Simulation summary

Formula, Space group, System, experiment, Method, Remark, Result
trigonal RbLiSiF6, P312, "neutral native F interstitial (F(i)), simulation box of 27 atoms", -, PBEsol+SOC, -, "net spin moment of the cell 0.999 μB; largest spin moment on one atom 0.625 μB; largest orbital moment on one atom, in size 0.001 μB"
tetragonal Mo4AlS8, I-4m2, "(0 0 1) surface, 4.8 Å thin film", -, DFT (LDA), -, work function 4.98 eV
Ge4SeSTe2, -, 2D sheet, -, DFT-HSE06, -, calculated band gap 0.96 eV
cubic Bi5Se8, F-43m, "P replacing Se (P(Se)) (4-fold site), dopant: P, 3.12%", -, HSE03, "doubtful: the average over energy may be far from the value at the Fermi level itself, and can even change the other way", density of states within about 0.4 eV of the Fermi level 0.251 states/eV per atom
Li2Ga2Se3S, C2, -, -, DFT-PBEsol, -, volume 22.4 Å³ per atom
orthorhombic ZrSnS2Se2, Pmn21, "2D sheet, 1-layer", -, PET-OMat-S+D3(BJ) (machine-learned potential), doubtful, cleavage energy 0.34 J/m²
edgarite (Nb3FeS6), -, "Zn replacing Fe (Zn(Fe)), 1-in-4 replacement", -, DFT-PBEsol, -, substitution energy 0.03 eV
β-TaNO, P21/c, "Pt replacing Ta (Pt(Ta)), 1-in-8 replacement", -, r2SCAN+rVV10, -, net spin moment of the cell 1 μB; largest spin moment on one atom 0.559 μB
cubic TiPdNi4, F-43m, "neutral Pd antisite on the Ti site (Pd(Ti)), simulation box of 24 atoms", -, OFR2, -, density of states within about 0.4 eV of the Fermi level 1.179 states/eV per atom
monoclinic In7P4As3, Cm, "neutral As antisite on the In site (As(In)) (site 4 of 7), 42-atom supercell, referenced to the pure elements", -, SevenNet-0 (machine-learned potential), -, defect formation energy 0.91 eV
monoclinic Ba3La3As2PSe3, Cm, -, -, DFT-PBEsol, -, energy of formation -1.72 eV per atom
monoclinic MgMnBi2S4Br2, C2/m, -, -, DFT-r2SCAN, not the ground state, largest spin moment on one atom 4.474 μB
trigonal Au3Sb2, P-3m1, "(11-20) surface, 9.9 Å thin film", -, DFT-r2SCAN, -, work function 4.57 eV
NbPt6Ni2, -, "(100) film, about 11 Å thick (on the ordered crystal's own axes), with Au for the outermost Pt", -, DFT-PBEsol, -, calculated band gap 0.00 eV
La3Ir, -, "(100) surface slab, thickness ~11 Å, Y replacing the outermost La atoms", -, HSE12s, -, work function 3.02 eV
cubic MgIr2In, Fm-3m, "neutral In vacancy (V(In)), simulation box of 32 atoms", -, vdW-DF-C09, -, density of states within about 0.4 eV of the Fermi level 0.635 states/eV per atom
Sc2ZnO4 spinel, -, "Pb replacing Sc (Pb(Sc)), 1-in-8 replacement", -, DFT-r2SCAN, -, calculated widest gap near the Fermi level 1.687 eV; calculated gap between filled and empty levels 0.000 eV
orthorhombic Nb, Cccm, "(0 0 1) surface, 21.6 Å thin film", "Nb (Im-3m): mean surface energy = 2.1 J/m² (high temperature, near melting point)", EAM (force field), -, surface energy 1.80 J/m²
hexagonal V5Cr, P63/mmc, "neutral vanadium vacancy (Vac(V)) (12-fold site), V-rich case, periodic cell with 36 atoms", -, DFT-r2SCAN, -, defect formation energy 2.44 eV
orthorhombic Mg2GeO4, Pbam, "(1 1 0) surface, 8.9 Å thin film", -, DFT-HSE06, -, mean distance to the nearest neighbour 1.901 Å; distance between the film's outermost nuclei 7.585 Å; shortest distance between two atoms 1.800 Å
monoclinic Pd6SnBi2, Cm, "Ge replacing Sn (Ge(Sn)), 1-in-4 replacement", -, BEEF-vdW, doubtful: it includes the strain energy of another functional's geometry, substitution energy 0.68 eV
orthorhombic CaLaAgSi3, Fmmm, "Al replacing Si (Al(Si)) (site 1 of 2), 1-in-12 replacement", -, DFT-PBEsol, -, density of states within about 0.4 eV of the Fermi level 0.361 states/eV per atom
rhombohedral CoPt2Cu, R3m, -, -, PBEsol+DMFT, -, largest lasting moment of a d shell in the paramagnet 1.767 μB; largest instantaneous moment of a d shell 1.950 μB
InGaAlP3, P21, -, -, DFT-r2SCAN, -, lattice constant a 3.950 Å; lattice constant b 6.516 Å; lattice constant c 10.46 Å
orthorhombic Cu2CdSnS2Se2, Fmm2, "Te replacing Se (Te(Se)), 1-in-8 replacement", -, DFT-r2SCAN, -, calculated widest gap near the Fermi level 0.241 eV; calculated gap between filled and empty levels 0.135 eV
Hf2NbCN2, I4mm, "(100) surface, 9.5 Å film", -, rev-vdW-DF2, -, density of states within about 0.2 eV of the Fermi level 0.456 states/eV per atom
monoclinic Y6PAs5, C2/m, -, -, DFT-HSE06, -, density of states within about 0.4 eV of the Fermi level 0.060 states/eV per atom
orthorhombic Fe3Co, Cmmm, "neutral Co vacancy (V(Co)), simulation box of 32 atoms", -, DFT-PBEsol, -, density of states within about 0.4 eV of the Fermi level 0.791 states/eV per atom; spin polarisation near the Fermi level 7.26 %; net spin moment of the cell 69.84 μB; largest spin moment on one atom 2.642 μB
cubic Ba2TiRuO6, Fm-3m, -, -, DFT-r2SCAN, -, energy of formation -2.73 eV per atom
half-Heusler NbCoGe, -, "(1 1 0) surface, 14.0 Å thin film", -, HISS, -, calculated smallest direct gap 0.556 eV
C14 Laves phase ScTc2, -, "Zr replacing Sc (Zr(Sc)), 1-in-12 replacement", -, SCAN+rVV10, -, density of states within about 0.4 eV of the Fermi level 0.828 states/eV per atom
hexagonal LaPtAs, P-6m2, -, -, DFT-PBEsol, -, bulk modulus 113 GPa